DFT results

Crystal & System & Functional & Remark & DOS near E$_{F}$ (about ±0.2 eV) [states/eV per atom] \\
\hline
A15 V$_{3}$Si & (001) plane strained biaxially by +1.5% & PW91 & doubtful: the average over energy may be far from the value at the Fermi level itself, and can even change the other way & 1.400 \\